Simulation summary

- SiTe2 [I-42d], -0.8% uniaxial strain along [001]: r2SCAN strain energy per atom 0.080 meV atom⁻¹, tension-positive uniaxial stress -0.095 GPa
- antiperovskite La3InO [Pm-3m], at 1 GPa: HSE06 lowest zone-center optical phonon frequency (negative if imaginary) 90.20 cm^-1
- KNaTiF6 [P312, No. 149], ε_biax = +3% in the (10-10) plane, all other strains zero: PBEsol lowest zone-center optical phonon frequency (negative if imaginary) 69.19 cm^-1, mean electronic dielectric constant ε∞ 1.971, static refractive index n(0) averaged over directions 1.404
- La4Sc4SeS [C2/m, No. 12]: HSE06 average DOS within approximately ±0.2 eV of the Fermi level 1.365 states/eV per atom
- Zr6In3C2As [Cm]: r2SCAN average distance d_avg from As to the 6 nearest atoms 2.558 angstrom, average distance d_avg from C to the 6 nearest atoms 2.333 angstrom
- In2AlNAs2 [P3m1, No. 156], constrained to the In2AlNSb2 lattice: HSE06 calculated band gap 0.0 eV
- Li4Cl3Br [Pm-3m, No. 221], under biaxial strain of +2.4% in the (001) plane: PET-OMat-S (machine-learned potential) lowest zone-center optical phonon frequency (negative if imaginary) -44.72 cm^-1
- Pt2CuAl [P4/mmm, No. 123]: HSE06 enthalpy of formation -0.8 eV per atom
- NbCu2 [Immm, No. 71], constrained to the NbPd2 lattice: PBEsol (remark: without LO-TO splitting) highest phonon wavenumber at q = 0 (without LO–TO splitting) 176 cm^-1
- AgIrZn2 [I-4m2, No. 119], constrained to the MgIrZn2 lattice: PBEsol average DOS within approximately ±0.2 eV of the Fermi level 0.431 states/eV per atom, Fermi velocity averaged over the Fermi surface 6.024 10⁵ m/s, Drude plasma energy ħω_p averaged over directions 5.580 eV, ħω_p,ab 5.050 eV, Drude ħω_p (c-axis component) 6.511 eV, ρ0λ averaged over transport directions 10.34 10⁻¹⁶ Ω m²
- CaSiTeO6 [P-6c2]: r²SCAN+D3(BJ)-ATM lowest zone-center optical phonon frequency (negative if imaginary) 64.24 cm^-1, mean electronic dielectric constant ε∞ 3.200, static refractive index n(0) averaged over directions 1.789, Δn (ne − no) -0.147
- CuPd2In [Fm-3m, No. 225], constrained to the HfPd2In lattice: HSE06 lowest zone-center optical phonon frequency (negative if imaginary) 72.26 cm^-1
- Na2CoSnO4 [P2/m, No. 10]: MACE-MPA-0 (machine-learned potential) GH 52.11 GPa, Young's modulus (Voigt–Reuss–Hill average) 131.7 GPa, ν (Hill average) 0.263, polycrystalline longitudinal elastic wave velocity vl 5.707 km/s, transverse sound velocity vt of the polycrystalline aggregate 3.235 km/s, Debye temperature derived from elastic moduli 467.9 K
- chalcopyrite CuGaTe2 [I-42d], +3% uniaxial strain along [100]: HSE06 atomic volume 28 Å^3/atom
- CsPbBiI6 [P312, No. 149]: LDA (remark: doubtful: it relaxed to a cell whose proportions differ from the given one's by over 8%) incompressibility 14 GPa
- SrCaCdGa [F-43m, No. 216]: LDA lowest zone-center optical phonon frequency (negative if imaginary) 70.04 cm^-1